We ran r2SCAN+rVV10 on a C atom (in C6H18N3Ti; bonded to 3 H and N; one of 6 alike) of the adsorbed product of the step Ti(NMe2)4 → Ti(NMe2)3* + NMe2* on pristine GaAs (110) facet (coverage 0.74 per nm²) (remark: the product may have lower forms) and found that its shortest bond length C-H is 1.09 Å, its longest bond length C-H is 1.10 Å, its bond length C-N is 1.48 Å and its height above the adsorbate-free surface's top heavy atom is 2.6 Å.

When polar orthorhombic (Pca21) HfO2 with Y on 6.25% of the cation sites and W on 3.12% of the cation sites (stress-free, one quasi-random Hf29Y2WO64 cell, uniform polarization reversal with the polar and spacer layers swapping roles) is calculated with r2SCAN+rVV10 (remark: another path to the same state is lower), the volume per cation site (at the transition state) is 35.51 Å³ and the calculated band gap (at the transition state) is 3.36 eV.

When the reaction O(g) → O(surface) on 4H-SiC(000-1), with one H on each top C atom, after adsorbing 12.2 O per nm² (0.98 nm² cell) is calculated with HSE06//r2SCAN+rVV10 (remark: r2SCAN+rVV10 missed its lab check on metals; a rebuilt layer, which a real surface needn't reach; on the hexagonally stacked one of this polytype's two terraces), the mean reaction energy (from zero up to this coverage) is -5.74 eV.

We ran r2SCAN-D4//ωB97X-D3(BJ) on the gas-phase oxidative addition Pt(CH3)2(cod) + CH3CH2I → Pt(C2H5)(CH3)2(cod)I (cod: 1,5-cyclooctadiene) (remark: the same calculation in ωB97M-V missed its lab check on transition metals' reaction enthalpies) and found that its reaction enthalpy at 298 K is -7.1 kJ/mol.

When substitutionally Cl-doped w-CdSe (P6_3mc), Cl on 6.25% of the Se sites, 1.1×10²¹ cm⁻³ (periodic array of neutral dopants, at the undoped r2SCAN+rVV10 lattice, site symmetry 3m) is calculated with r2SCAN (remark: not checked against measurements), the mean nearest-neighbor distance of Cl is 2.763 Å, the shortest nearest-neighbor distance of Cl is 2.761 Å, the longest nearest-neighbor distance of Cl is 2.770 Å, the displacement of Cl from the lattice site is 0.03 Å and the mean nearest-neighbor distance of the replaced atom in the undoped host is 2.642 Å.

When Cd incorporated on the Sn sublattice in rutile SnO2 (charge +1, spin 3/2, about C1 symmetry) is calculated with PBEsol on HSE06 geometries (remark: another electronic state than HSE06's), the net spin on all the Cd atoms is 0.21 electrons, the net spin on all the O atoms is 2.83 electrons and the net spin on all the Sn atoms is -0.04 electrons.

When HCOOH* dissociation to COOH* + H* on O/Ru(10-15) with 8.9 O atoms/nm² (1.35 nm² cell) is calculated with optB88-vdW//rev-vdW-DF2 (remark: not checked against measurements; the search may have missed a lower arrangement of the layer), the reaction energy (each species adsorbed separately) is 0.43 eV.

When an O atom (bonded to 3 Ga; 3.22 Å from the defect) at an O vacancy with one H 3.5 Å away (charge -1; as H on metal; the missing O was bonded to 2 Ga and 1 Zn; the metals nearest to the vacant site are Ga at 1.3 Å, Ga at 1.8 Å, Zn at 2.1 Å, Ga at 3.2 Å and Ga at 3.5 Å) in a-Ga-Zn-O (cation ratio Ga:Zn = 2:1) is calculated with r2SCAN (remark: such values missed their lab check; a learned potential made the glass; metals trap two of the electrons), the quadrupole coupling C_Q of ¹⁷O is 5.22 MHz and the field-gradient asymmetry η is 0.71.

We ran rev-vdW-DF2 on the band of the Hf-O stretch of OH bonded to Hf and Zr (one mode per cell) at the reacting site after the step O-H* + ZrCl4 → O-ZrCl3* + HCl on hydroxylated m-HfO2(-111) surface (OH coverage: 2.3 nm⁻² terminal, 2.3 nm⁻² bridging) (1.3 nm² cell) (remark: such values missed their lab check in r2SCAN+rVV10; the product may have lower forms; less sure, as it couples to atoms that were held) and found that its harmonic wavenumber is 421 cm-1.

When a Ge dangling bond (backed by three Ge) with added F near the interface of GeO2 on Ge(001) (model 2) (2.3 Å into the Ge from interface 1) is calculated with HSE06 (remark: one site in one model; shallow levels aren't counted; a lower structure may be missing), the stable charge across the gap of Ge is 0.00 e.

When the reactant complex of the gas-phase abstraction Al(CH3CH(CH3)O)(CH3)2 + F → Al(CH3CH(CH2)O)(CH3)2 + HF (doublet) is calculated with r2SCAN-D4//ωB97X-D3(BJ) (remark: not checked against measurements), the enthalpy at 298 K relative to the separated reactants is -369.3 kJ/mol.

We ran DD-PBE0 on HSE06 geometries on Ca on Al's site next to Mg on Al's site in wurtzite AlN (P63mc) (charge 0, spin 1, about Cs symmetry, nucleus: Al with 4 N at 1.87 to 1.88 Å, 4.86 Å from the atom with the most spin, mean of 2 alike) (remark: the ground state is unsure; the isotropic part lacks core polarization) and found that its isotropic ²⁷Al hyperfine coupling a is -13.9 MHz and its axial ²⁷Al hyperfine coupling b (A∥ = a + 2b) is 0.47 MHz.

When the ligand substitution reaction [Fe(C6H5N3)(H2O)5]³⁺ + C6H5N3 → [Fe(C6H5N3)2(H2O)4]³⁺ + H2O in water (ligand, in any protonation state: benzotriazole) is calculated with r2SCAN-D4/SMD//B3LYP-D4 with no outer waters (remark: the same calculation in ωB97M-V/SMD missed its lab check; the method's mean absolute error on like measurements is 10.1 log units), the log10 of the binding constant at 25 °C is 2.2.

We ran r2SCAN-D4//ωB97X-D3(BJ) on the gas-phase formation of TaH2I3 and SiH3I from TaHI4 and SiH4 via ligand exchange (remark: not checked against measurements) and found that its activation enthalpy at 298 K (from separated reactants, singlet path) is 83.1 kJ/mol.

When Mo on In's site in bixbyite In2O3 (Ia-3) (charge +2, spin 1/2, on the In site with 6 O at a mean 2.19 Å, about C2 symmetry, nucleus: Mo with 6 O at 1.87 to 2.19 Å, part of the defect and with the most spin) is calculated with PBEsol on HSE06 geometries (remark: not checked against measurements), the quadrupole coupling eQVzz/h of ⁹⁵Mo is -2.58 MHz.

When the monoanion [Ge(C6H4O2)2(OH)(H2O)]⁻ in water solution (octahedral, singlet, ligand bound by 4 phenolic O; ligand, in any protonation state: catecholate) is calculated with ωB97M-V/SMD//B3LYP-D4 with no outer waters, the lowest Wiberg bond order from Ge to the ligand's phenolic O is 0.54, the highest Wiberg bond order from Ge to the ligand's phenolic O is 0.56, the Wiberg bond order from Ge to hydroxide is 0.66 and the Wiberg bond order from Ge to water is 0.28.

We ran HSE06-D3(BJ)//r2SCAN+rVV10 with a ωB97M-V cluster correction on the etch step (*Ge)SiI3 + H(g) → *Ge• + SiHI3(g) (H• breaking the last Si-Ge back bond, from the Si side) on H-terminated Ge(111) (one H per surface Ge atom) (1.25 nm² cell) (remark: not checked against measurements) and found that its adsorption energy before reaction (negative if bound) is 0.04 eV, its reaction energy (from the separated reactants to the separated products) is -0.67 eV, its reaction energy (from the separated reactants to the adsorbed products, before desorption) is -1.28 eV and its desorption energy of the gaseous product is 0.61 eV.

When Sc on Ga's site next to interstitial N in wurtzite GaN (P63mc) (charge +2, Cs symmetry, local vibrational mode: the 2nd highest of 3, in a phonon gap) is calculated with HSE06 at r2SCAN's lattice (remark: its lab check passed, but had no case like this), the harmonic wavenumber is 444 cm-1.

We ran RPBE on diffusion of Cl along the Rh(111)–β-Si3N4(0001) coincidence boundary (matched at 25:3 surface cells, rotated by 30°, Si3N4 strained by 2% and 2%) (remark: the same calculation in r2SCAN missed its lab check; an idealized interface) and found that its energy of the substitutional Cl above the most stable state of Cl there is 0.20 eV, its energy of the pair of substitutional Cl and a vacancy on Rh sites above the most stable state of Cl there is 0.00 eV and its energy of the Cl interstitial or interstitialcy above the most stable state of Cl there is 0.86 eV.

When neutral Sn–O bond hydrolysis in Sn(OH)3–OSn(OH)3 (SnO2 cluster model) in water (4 further explicit waters, in pure water, hydrolysis) is calculated with LC-ωPBE-D3(BJ)/SMD//B3LYP-D4 (remark: this method missed its lab check; includes the metal's uptake of water; the metal may hold too few waters; forms with a further bridge, which can be much lower, were left out), the Gibbs energy of the reactant complex relative to the separated reactants (25 °C) is -101.5 kJ/mol, the Gibbs energy of the transition state relative to the separated reactants (Sn-O breaks and H transfer, 25 °C) is -58.3 kJ/mol and the Gibbs energy of the product complex relative to the separated reactants (25 °C) is -76.0 kJ/mol.

We ran r2SCAN on Cl-doped wurtzite CdSe (P6₃mc) with Cl on 2.78% of the Se sites (4.9×10²⁰ cm⁻³) (periodic array of neutral dopants, at the undoped r2SCAN+rVV10 lattice, no spin-orbit coupling) (remark: the same calculation in HSE06 missed its lab check) and found that its optical effective mass along c (undoped host with as many electrons in rigid bands) is 0.311 m_e and its optical effective mass perpendicular to c (undoped host with as many electrons in rigid bands) is 0.345 m_e.

We ran PBEsol ΔSCF on r2SCAN+rVV10 geometries on a C atom (in C9H15Pt; bonded to H, 2 C and Pt; one of 3 alike) of the adsorbed product of the step Pt(MeCp)Me3 → C9H15Pt* + H* (Pt(MeCp)Me3 dissociates at a C-H bond of the ring's methyl) on Pt(111), with a quarter layer of O in fcc hollows (2×2) (coverage 0.94 per nm²) (remark: its lab check passed, but had no case like this; the program warned about the relaxation's electronic state; the product may have lower forms) and found that its core-level C 1s binding energy (from the Fermi level, calibrated to one measured line) is 284.34 eV.

We ran harmonic transition-state theory on RPBE//rev-vdW-DF2 on the reaction HI* → H* + I* on Ir(111) precovered with 13.6 F per nm² (1.03 nm² cell) and found that its log10 of the backward rate constant in s⁻¹ (300 °C, per site at unit coverages) is 7.3.

When the reaction Si-O + HCl → Si-Cl + H-O of one molecule with one Si-O bond in non-crystalline SiOₓ of composition x = 1.5 (Si44O66 cell) (at one 1.66 Å bond picked for a low transition state, with the attacked Si bonded to 2 O and 2 Si, and the leaving O to 2 Si at an angle of 145° to the bond) is calculated with r2SCAN+rVV10 (remark: not checked against measurements; the glass is a bond-switching model), the energy of the molecule beside the bond before it reacts (relative to the free gas and the empty glass) is -0.43 eV.

We ran PBEsol on a 4-atom Sb cluster on θ-TaN(0001) with a full layer of NH in the sites of the next N (unreacted with the surface) (remark: the same calculation in r2SCAN+rVV10 missed its lab check; an idealized termination) and found that its energy of the heaped or upright form less the flat-lying form is -1.60 eV.

We ran PBEsol on the antipolar Pbca phase of ZrO2 with Nd substituted on 6.25% of the cation sites and 1.56% of the O sites vacant for charge compensation (clamped to the polar phase's (001) plane at 0% biaxial strain, in its own lowest orientation, one quasi-random Zr30Nd2O63 cell) (remark: not checked against measurements) and found that its energy relative to the polar Pca21 film is -3.9 meV per formula unit.

When an O atom (bonded to 1 In, 2 Ga and 1 Zn; to 1 In and 2 Ga without the defect; 3.71 Å from the defect) at interstitial H (charge +1; as a hydroxyl; nearest metals Zn at 2.4 Å, Ga at 2.5 Å, In at 2.7 Å, Zn at 2.8 Å and Zn at 2.9 Å) in amorphous In-Ga-Zn-O (In:Ga:Zn = 1:2:1) is calculated with HSE06 on r2SCAN geometries (remark: such values missed their lab check; a learned potential made the glass; the sign means little, as η is near 1), the quadrupole coupling C_Q of ¹⁷O is 2.73 MHz.

We ran HSE06 on interstitial O near the orthorhombic Hf0.5Zr0.5O2(100)/amorphous Al2O3 interface (0.6 Å into the orthorhombic Hf0.5Zr0.5O2 from interface 1, bonded to 1 Al + 1 Hf + 1 O + 1 Zr at charge +2, bonded to 1 Al + 1 Hf + 1 Zr at charge -2) (remark: one site in one model; a metastable level; the defect moves or rebonds away from this site; this method missed its lab check) and found that its transition level above valence band of orthorhombic Hf0.5Zr0.5O2 (+2/+1) is 1.57 eV, its transition level below conduction band of orthorhombic Hf0.5Zr0.5O2 (+2/+1) is 3.99 eV, its transition level above valence band of amorphous Al2O3 (+2/+1) is 1.25 eV, its transition level below conduction band of amorphous Al2O3 (+2/+1) is 4.19 eV, its transition level above valence band of orthorhombic Hf0.5Zr0.5O2 (0/-1) is 2.85 eV and its transition level below conduction band of orthorhombic Hf0.5Zr0.5O2 (0/-1) is 2.72 eV.

We ran PBEsol on wurtzite GaN alloyed with Be and Si at 4.17% and 4.17% of the cation sites, respectively (stress-free, one quasi-random Ga44Be2Si2N48 cell, single domain) (remark: not checked against measurements) and found that its piezoelectric constant e33 is 0.72 C/m², its piezoelectric constant e31 is -0.41 C/m², its piezoelectric constant e15 is -0.27 C/m² and its piezoelectric constant e31,f of a clamped film is -0.58 C/m².

When the complex formed by a substitutional Al impurity and a substitutional N impurity in diamond (C) (charge -1, spin 1/2, about Cs symmetry, nucleus: Al with 1 N at 1.71 Å and 3 C at 1.78 to 1.80 Å, part of the defect, 2.64 Å from the atom with the most spin) is calculated with r2SCAN on HSE06 geometries, the quadrupole coupling eQVzz/h of ²⁷Al is 8.69 MHz and the net spin on the atom (in its Voronoi cell) is 0.001 electrons.

We ran ωB97M-V//ωB97X-D3(BJ) on the gas-phase dissociation LaCp2(SiH3) → LaCp2 + SiH3 (remark: not checked against measurements) and found that its bond dissociation energy at 0 K is 2.70 eV.

When N_Si at the 90° Shockley partial in Si (Fd-3m) (Burgers vector 1/6⟨112⟩, line along ⟨110⟩, glide plane (111), core structure: glide set, with the single-period reconstruction, one defect per 15.4 Å of line) is calculated with r2SCAN (remark: not checked against measurements), the transition level above the bulk valence band (0/-1, at the core) is 0.39 eV, the transition level above the bulk valence band (+1/0, in the bulk) is 0.14 eV and the transition level above the bulk valence band (0/-1, in the bulk) is 0.68 eV.